Calculations on interstitial oxygen adjacent to an yttrium dopant on a lanthanum site in hexagonal La2O3 (P-3m1) (charge -2, at a 4-fold site of O, C1 symmetry, local vibrational mode: the only one, mostly of atoms other than the defect's O) with PBEsol at r2SCAN's lattice (remark: its lab check passed, but had no case like this; the structure may be metastable in r2SCAN) yield a harmonic vibrational frequency of 571 1/cm.
With PBEsol on HSE06 geometries, we obtain for an O vacancy (charge +2; 3.1 Å into the amorphous SiO2 from the interface; nearest its centre are Si at 2.3 Å, O at 2.5 Å and O at 2.6 Å) in a stack of amorphous Al2O3 on amorphous SiO2 (remark: atoms' shifts narrowly missed their lab check; one small model of the interface; atoms move off their sites) a defect-induced Si 2p BE shift in the initial-state approximation (one atom, 3.1 Å from the defect center) of 1.10 eV, a defect-induced Si 2p BE shift in the initial-state approximation (one atom, 3.2 Å from the defect center) of 0.91 eV, a defect-induced O 1s core-level binding energy shift (initial-state approximation, single atom at 3.3 Å from the defect centre, lower-valued of 2 groups there) of 0.92 eV, an initial-state O 1s core-level shift (CLS) in binding energy due to the defect for a single atom at 3.3 Å from its centre (higher in value of 2 inequivalent sites there) of 0.98 eV, a defect-induced O 1s core-level binding energy shift (initial-state approximation, single atom at 3.4 Å from the defect centre, lower-valued of 2 groups there) of 0.65 eV and an initial-state O 1s core-level shift (CLS) in binding energy due to the defect for a single atom at 3.4 Å from its centre (higher in value of 2 inequivalent sites there) of 0.74 eV.
With PBEsol ΔSCF on HSE06 geometries, we obtain for an N atom (bonded to 1 H at 1.00 Å and 3 Ga at 1.96 Å; bonded to the added H; 3.9 Å into the GaN from the interface at the Ga face (0001) of GaN) at interstitial H (charge +1; 5.0 Å into the GaN from the interface at the Ga face (0001) of GaN) in a stack of coherently strained Al0.25Ga0.75N on GaN(0001) (remark: atoms' shifts narrowly missed their lab check; one small model of the interface; the alloy is an ordered stand-in) an EB(N 1s, with defect) − EB(N 1s, same atom without defect) of 1.09 eV, a N 1s chemical shift due to initial-state effects, relative to the same atom in the defect-free system of 0.70 eV and a final-state contribution to the N 1s core-level shift relative to the same atom without the defect of 0.39 eV.
Calculations on an O atom (bonded to 4 In; 2.86 Å from the defect) at an O vacancy holding one H (charge +1; as H on metal; the missing O was bonded to 3 In and 1 Zn; nearest metals In at 2.3 Å, In at 2.4 Å, In at 2.4 Å, Zn at 2.7 Å and In at 2.9 Å) in amorphous In-Zn oxide (In:Zn = 2:1) with LAK on r2SCAN geometries (remark: such values missed their lab check; a learned potential made the glass; the structure isn't a minimum in HSE06; includes a lasting rearrangement of the glass; the sign means little, as η is near 1) yield a ¹⁷O quadrupolar coupling constant C_Q of 1.44 MHz.